Simulation summary

Compound & Space group & Case & Functional & Electron effective mass [electron masses] \\
\hline
SnSiO$_4$ & Cmmm, orthorhombic & strained +2.25% in shear between [001] and [010] & PBEsol & 0.27 \\
KScAg4O4 & I-4m2 & at 5 GPa & mBJ & 0.55 \\
strontium vanadium manganese oxide (Sr$_3$VMnO$_8$) & R3m, rhombohedral & (0001) in-plane biaxial strain of +3% & TPSS & 1.90 \\
vanadium iridium silicide (VIrSi) & F$\bar{4}$3m, cubic & - & rSCAN & 0.38 \\
lead cadmium sulfide (PbCdS$_2$) & P3m1, trigonal & - & PBE & 0.42 \\
lead tin hafnium oxide (Pb$_2$SnHfO$_6$) & R3m, rhombohedral & uniaxially strained by -4.5% along [11$\bar{2}$0] & PBE & 0.35 \\
cubic AlLaO3 & Pm-3m & +3% uniaxial strain along [110], other dimensions held & r2SCAN+D3(BJ)-ATM+SOC & 0.55 \\
lanthanum stannate (La$_2$Sn$_2$O$_7$) & Fd$\bar{3}$m, cubic & (001) in-plane biaxial strain of -3% & PBEsol & 0.36 \\
tin zinc oxide (Sn$_2$ZnO$_3$) & Cmm2, orthorhombic & - & PBE+D3(BJ) & 0.50 \\
SiH & P$\bar{3}$m1, trigonal & (0001) biaxial strain, ε$_∥$ = -3%, ε$_⊥$ = 0 & r2SCAN+D3(BJ) & 0.30 \\
gallium aluminum nitride (GaAl$_2$N$_3$) & P3m1, trigonal & (0001) in-plane biaxial strain of -3% & GLLB-SC & 0.33 \\
smithsonite (zinc carbonate) & R$\bar{3}$c, rhombohedral & (0001) in-plane biaxial strain of +2.25% & PBEsol & 0.64 \\
monoclinic soda ash & - & uniaxially strained by +1% along [001] & PBEsol & 0.61 \\
Mg$_4$GeSiO$_8$ & P3m1, trigonal & in the unit cell of Mg$_4$SnSiO$_8$ & PBEsol & 0.39 \\
zirconium molybdate (ZrMo$_2$O$_8$) & - & sheet & PBEsol & 0.65 \\
In$_6$TeS$_5$ & - & sheet, -1.5% uniaxial strain along the shortest lattice vector & PBEsol & 0.23 \\